Calculated properties

| crystal | system | method | remark | k<sub>H</sub>/k<sub>D</sub> for the forward reaction at 125 °C | k<sub>H</sub>/k<sub>D</sub> for the forward reaction at 400 °C |
|---|---|---|---|---|---|
| a Ge dangling bond (backed by three Ge) near the interface of HfO2 on Ge(001) | 0.7 Å into the Ge from interface 2, the lower (001) face of Ge against HfO2, total charge 0, reaction: Ge• + H2 → Ge-H + H | r2SCAN + harmonic transition-state theory | one path at one site in one model; the released atom ends up bonded, not free; an end point may not be fully relaxed; more than one step, with one saddle converged; only H's modes are counted; no tunnelling; not checked against measurements | 4.6 | 2.7 |